Computed values

## Al-doped, O-deficient tetragonal ZrO2 (P42/nmc) with Al on 6.25% of cation sites and compensating vacancies on 1.56% of O sites, ε_xx = ε_yy = +1% referred to the polar phase's (111) plane, this phase's own lowest-energy orientation, one SQS realization, Zr30Al2O63
r²SCAN+rVV10 results
remark: this method missed its lab check
ΔE relative to the polar Pca2_1 film: 4.3 meV per formula unit

## neutral Cd atom interacting with a neutral Hg atom in vacuum, lowest potential curve found, separated-atom asymptote set to zero
scalar-relativistic ωB97M-V results
remark: not checked against measurements
interaction potential at an internuclear distance of 0.4 Å: 8443.5 eV
interaction potential at an internuclear distance of 0.45 Å: 5891.8 eV
interaction potential at an internuclear distance of 0.5 Å: 4249.3 eV
interaction potential at an internuclear distance of 0.6 Å: 2371.5 eV
interaction potential at an internuclear distance of 0.7 Å: 1371.7 eV
interaction potential at an internuclear distance of 0.8 Å: 815.0 eV